ωB97X-D3(BJ) run on gaseous GaH3(py)⁺, doublet, cation of: trihydrido(pyridine)gallium finished: θ_max(H–Ga–N) = 113 deg